First-principles data

1. initially bare Al(110), then modified (added Br: 2.2 per nm²), recoil ejection of AlBr from the surface, kick along the outward normal to the group AlBr as a whole, which has 7 Al-Al bonds to the surface and whose Al lies 2.31 Å below the highest atom, 0.90 nm² cell at 0 K, one trajectory after a recoil of 2.786 eV: r2SCAN molecular dynamics force pulling the AlBr back (at 23.44 fs) 1.15 eV/Å, force pulling the AlBr back (at 50.71 fs) 1.32 eV/Å, force pulling the AlBr back (at 81.88 fs) 1.07 eV/Å, force pulling the AlBr back (at 120.84 fs) 0.70 eV/Å, force pulling the AlBr back (at 167.59 fs) 0.52 eV/Å, force pulling the AlBr back (at 233.82 fs) 0.17 eV/Å